Calculations on WMoO6 in Imma (at 2 GPa) with optB88-vdW yield a volume of 14 Å³/atom.
Calculations on GeSi$_{5}$N$_{8}$ in Pm (+3% biaxial strain in the (010) plane) with GFN1-xTB (tight binding) yield a volume of 12 Å³/atom.